- Li2DySbS4 in P2/m: DFT (r2SCAN) electron effective mass m* 0.45 m₀
- Bi10O12(SeO4)3 in C2: DFT (r2SCAN) ΔE(VB1–VB2) 0.01 eV